{"formula": "unsupported 6-cation-layer (111) slab cleaved from ferroelectric o-HfO2 (Pca21)", "case": "polar axis c, OH⁻ and H⁺ added on the positive and negative faces (1 × each), co-doped 2 Al for Hf and 1 O vacancy per 45 Å² cell, dopants in the positive face's top cation layer", "xc": "one-shot HSE06 on r²SCAN+rVV10 orbitals and geometries", "remark": "not checked against measurements; includes a lasting rearrangement of the host", "solution energy relative to corundum and monoclinic HfO2 [eV per Al]": 0.344}
{"formula": "one N atom on free-standing h-BN monolayer with a V2 divacancy", "xc": "rev-vdW-DF2 on r²SCAN+rVV10 geometries", "remark": "barely checked against measurements", "E(host) + E(free atom) − E(host + atom) at the lowest-energy site [eV]": 6.29, "E(adsorbed) − E(sheet) − ½E(N2), deepest site [eV]": -1.17, "ΔE_trap at the deepest site (relative to a pristine-sheet adatom, negative if trapped) [eV]": -5.77}
{"formula": "amorphous SiO2 after drying, with 1.4 free OH/nm² and exposed, strained Si centers", "case": "C atom (bonded to H, 2 C and Ru; one of 9 alike) of intact adsorbed (benzene)(1,3-cyclohexadiene)ruthenium, coverage = 0.69/nm2", "xc": "PBEsol ΔSCF on r²SCAN+rVV10 geometries", "remark": "its lab check passed, but had no case like this; one small patch, and a learned potential made the glass; the surface is metastable, as it has a lower form", "C 1s BE (vs. E_vac of the adsorbate-free surface, one-point calibration to experiment) [eV]": 292.15}
{"formula": "adsorbate-free zinc-blende ZnS(110) surface", "case": "etch step SF4(g) → F (on 1 Zn) + SF3 (on 1 S and 1 Zn) (SF4 breaking its S-F bond), cell area 1.22 nm²", "xc": "rev-vdW-DF2//r²SCAN+rVV10", "remark": "not checked against measurements", "energy of adsorption before the reaction step (negative if bound) [eV]": -0.56, "energy of reaction, separated reactants to product [eV]": -0.07}
{"formula": "diamond cubic silicon", "sg": "Fd-3m", "case": "pair made of substitutional gold and substitutional aluminum, charge 0, spin 1, about C3v symmetry, nucleus: Si with 4 Si at 2.34 to 2.36 Å, 3.91 Å from the atom with the most spin, mean of 6 alike", "xc": "hybrid DFT (HSE06)", "remark": "the ground state is unsure; the isotropic part lacks core polarization", "²⁹Si principal hyperfine coupling constant (smallest in magnitude) [MHz]": -0.97, "middle principal silicon-29 HFC value by magnitude [MHz]": -1.17, "largest-magnitude principal value of the ²⁹Si hyperfine tensor [MHz]": -6.99}
{"formula": "4H-silicon carbide", "case": "pair made of an oxygen atom occupying a carbon lattice site and a magnesium atom occupying a silicon lattice site, 4H polytype, charge +1, spin 1/2, on the hexagonal site of C and the quasi-cubic site of Si, about C1 symmetry, nucleus: Si with 4 C at 1.86 to 1.90 Å, 1.86 Å from the atom with the most spin", "xc": "hybrid DFT (HSE06)", "remark": "the isotropic part lacks core polarization", "²⁹Si principal hyperfine coupling constant (smallest in magnitude) [MHz]": 24.8, "middle principal silicon-29 HFC value by magnitude [MHz]": 27.2, "largest-magnitude principal value of the ²⁹Si hyperfine tensor [MHz]": 27.8}
{"formula": "Nb_2/ZrN(100) (clean surface)", "case": "lowest-energy geometry found, no chemical reaction with the support", "xc": "RPBE", "remark": "the same calculation in r2SCAN+rVV10 missed its lab check", "energy per atom to break the cluster up completely into isolated adatoms on the surface [eV]": 1.03, "energy cost of splitting off one atom as an isolated adatom [eV]": 2.07, "formation energy per atom relative to the bulk metal [eV]": 1.94, "E_bind per atom, free-atom reference (positive = stable) [eV]": 4.45}
{"formula": "reactant complex of the gas-phase abstraction Ru(CH2CHCHCH2)(PhEt) + NH2 → Ru(cyclo[C(CHCH3)CHCHCHCHCH])(CH2CHCHCH2) + NH3", "case": "doublet; PhEt: ethylbenzene", "xc": "ωB97X-D3(BJ)", "entropy with respect to the infinitely separated reactants (298 K, 1 bar) [J/(mol K)]": -120.8, "Hirshfeld charge of the first reactant fragment [e]": 0.04, "fragment spin population of reactant 1": 0.01}
{"formula": "non-crystalline In–Ga–Zn oxide with [In]:[Ga]:[Zn] = 5:1:3", "case": "O atom (bonded to 2 In and 2 Zn; 3.07 Å from the defect) at an O vacancy (charge 0; the missing O was bonded to 2 In and 2 Zn; nearest metals Zn at 1.5 Å, In at 1.9 Å, In at 2.0 Å, Zn at 2.9 Å and Zn at 3.5 Å)", "xc": "DFT (r2SCAN)", "remark": "not checked against measurements; a learned potential made the glass; the structure isn't a minimum in HSE06; with the core hole its sign may differ", "initial-state O 1s core-level binding energy shift relative to the O average in the defect-free film [eV]": -0.21, "O 1s BE shift (initial state only, same atom, defective minus pristine) [eV]": -0.19}
{"formula": "HCl on RuAl(100) with Al termination and an Cl precoverage of 5.6 per nm²", "case": "A = 1.07 nm²", "xc": "rev-vdW-DF2", "remark": "this method missed its lab check on clean surfaces; an adsorbed state may be short-lived; the search may have missed a lower arrangement of the layer; it binds differently on the clean surface", "change in adsorbate binding energy from the clean surface (positive = weakened, negative = strengthened) [eV]": -0.48}
{"formula": "interstitial O near the a-HfO2/a-InGa3Zn2O8 interface", "case": "0.1 Å into the amorphous HfO2 from interface 2, bonded to 1 In + 2 O at charge +2, bonded to 2 Ga + 1 In + 1 Zn at charge -2, Fermi level at the VBM of amorphous InGa3Zn2O8, against O2 molecules", "xc": "hybrid DFT (HSE06)", "remark": "one site in one model; the defect moves or rebonds away from this site; not checked against measurements", "formation energy of the defect with charge q = 0 [eV]": 0.62, "formation energy of the defect with charge q = -1 [eV]": 3.50, "formation energy of the defect with charge q = -2 [eV]": 5.10}
{"formula": "cobalt aluminide", "sg": "Pm-3m", "case": "pure shear stress on the (110) plane in the [1-11] direction", "xc": "DFT (r2SCAN)", "remark": "this method missed its lab check; run without spin, though a magnetic state lies lower at the highest stress", "ideal shear strength (ISS) taken as the first peak in true stress [GPa]": 16.2, "ratio of ideal shear strength to shear modulus": 0.130}
{"formula": "Al(C2H5)Cl2* → AlCl2* + C2H5* on Al-terminated Ni2Al3(10-11)", "xc": "rev-vdW-DF2", "remark": "this method puts whole depositions too far uphill", "surface reaction energy ΔE, each adsorbate in its own cell [eV]": 0.24}
{"formula": "zinc blende Zn0.67Mg0.33O with Ca on 8.33% of the cation sites", "case": "stress-free, one quasi-random Zn28Mg16Ca4O48 cell", "xc": "HSE06 on r²SCAN+rVV10 geometries", "remark": "not checked against measurements", "valence band edge relative to the wurtzite VBM, with levels aligned at the anions [eV]": -0.02, "conduction band minimum relative to that of the wurtzite phase, anion-aligned [eV]": -0.10}
{"formula": "gaseous OsC8F6HN2O3 in the saturated vapor over solid Os2(C5HF6N2)2(CO)6 (C5HF6N2 has SMILES FC(F)(F)c1cc(C(F)(F)F)[n-]n1)", "case": "molecular solid, space group: P-421m, formula units per primitive cell: 2", "xc": "rev-vdW-DF2", "remark": "this method missed its lab check on differences between like compounds; melting and decomposition are ignored; this method overstates metal-organics' vapor pressures, on average over tenfold; this functional's sublimation energies depend on the pseudopotentials", "mole fraction in the saturated vapor at a total pressure of 1 Torr": 6.5e-24}
{"formula": "alpha-Al2O3", "sg": "R-3c", "case": "interstitial Pt, net spin 1 μB at charge -1 and 0 μB at charge -2, in a metastable form at charge -1", "xc": "hybrid DFT (HSE06)", "remark": "one charge is never the lowest (negative U); one vibration describes it poorly; such values missed their lab check", "Huang–Rhys factor S for relaxation in charge state -1 from the geometry of charge state -2": 45, "effective phonon energy ħΩ in charge state -1, along the -1/-2 configuration coordinate [meV]": 34, "Huang–Rhys factor S for relaxation in charge state -2 from the geometry of charge state -1": 52, "effective phonon energy ħΩ in charge state -2, along the -1/-2 configuration coordinate [meV]": 43, "luminescence band width at 0 K for capture of an electron by the defect with charge -1 [eV]": 0.62, "PL band width W(0 K) for hole capture by the -2 state [eV]": 0.53}